Calculated properties

compound & case & functional & remark & result \\
\hline
amorphous HfO2 with 6.7 OH per nm² & reaction O-H* + ZrCp(NMe2)3 → O-Zr(C5H5)(NMe2)2* + HNMe2 (ZrCp(NMe2)3 = (cyclopentadienyl)tris(dimethylamido)zirconium) at a full inhibitor layer of (dimethylamino)trimethylsilane (bound by SiMe3(NMe2) + H* → SiC3H9* + C2H7N; 2.5 per nm²), less one molecule per cell,, 1.19 nm² cell & r2SCAN+rVV10 & not checked against measurements; one patch of a glass that a learned potential made & reaction energy (from the separated reactants to the adsorbed products) -1.15 eV \\
pristine TiN(100) & reaction [C2H2N3]* + Mo(CO)6 → [C2H2N3]Mo(CO)5* + CO at a full inhibitor layer of 1,2,4-triazole (bound by triazole → C2H2N3* + ½ H2; 5.6 per nm²), less one molecule per cell,, slab cell with a surface area of 1.78 nm² & r2SCAN+rVV10 & not checked against measurements & reaction energy (from the separated reactants to the adsorbed products) -0.10 eV; reaction energy (from the separated reactants to the separated products) 0.08 eV \\
methyl-functionalized amorphous SiO$_2$ (model of SiOCH) with 2.8 Si-CH$_3$/nm² and 1.4 OH/nm² & reaction O-H* + NiCp2 → O-Ni(C5H5)* + CpH (NiCp2 = bis(cyclopentadienyl)nickel), slab cell with a surface area of 1.45 nm² & r2SCAN+rVV10 & not checked against measurements; one patch of a glass that a learned potential made; the slab may have a lower form & reaction energy (from the separated reactants to the adsorbed products) -0.20 eV; reaction energy (from the separated reactants to the separated products) 0.47 eV; reaction energy (from the separated reactants to the separated products, with the surface annealed) 0.35 eV; desorption energy of the gaseous product 0.68 eV \\
clean Cu(111) surface & reaction Ru(tmm)(CO)3 → C7H5O3Ru* + H* (by C-H scission; Ru(tmm)(CO)3 = tricarbonyl(trimethylenemethane)ruthenium), slab cell with a surface area of 0.88 nm² & rev-vdW-DF2//r2SCAN+rVV10 & not checked against measurements & reaction energy (from the separated reactants to the adsorbed products) 0.15 eV \\